Y2MgTe4 [C2/m]; r²SCAN+rVV10; elastic modulus c11 67.7 GPa; elastic modulus c12 18.0 GPa; elastic modulus c13 29.6 GPa; elastic modulus c22 75.6 GPa; elastic modulus c23 27.4 GPa; elastic modulus c33 65.0 GPa
triclinic MnAl2SeS3 [P1, #1]; r²SCAN; main component V_zz of the EFG tensor at Mn 2.19 ×10²¹ V/m²; electric field gradient asymmetry η at the manganese nucleus 0.57; size of the Mn NMR quadrupolar coupling C_Q 17.5 MHz; Mn NQR frequency ν_NQR (highest line) 4.96 MHz; main component V_zz of the EFG tensor at Se -13.6 ×10²¹ V/m²; electric field gradient asymmetry η at the selenium nucleus 0.66
monoclinic C4H5CoN9 [P2_1/c, #14]; r²SCAN+rVV10; occupation n_1s per H atom 0.5; centroid of the occupied H 1s PDOS (E_VBM = 0) -7.28 eV
BaSr4Zn5 [P4/mmm]; r²SCAN; incompressibility 27 GPa
orthorhombic SmSeCl [Pmmn, #59]; r²SCAN+rVV10; d_NN(Sm–Cl) 2.73 Å; d_NN(Sm–Se) 2.88 Å
monoclinic SrLa3P4 [P2/c, #13]; r²SCAN+rVV10; formation energy -1.58 eV per atom
rhombohedral BaCa2Pt9 [R-3m, #166]; r²SCAN; occupation n_5p per Ba atom 6.0; mean energy of the filled barium 5p states measured from the Fermi level -12.75 eV; occupation n_5d per Pt atom 9.1; mean energy of the filled platinum 5d states measured from the Fermi level -3.14 eV
trigonal NaScSnBr6 [P-31c, #163]; r²SCAN+rVV10; average Bader volume of Na 9.1 Å3; average Bader volume of Sc 10.4 Å3; average Bader volume of Sn 23.7 Å3; average Bader volume of Br 38.1 Å3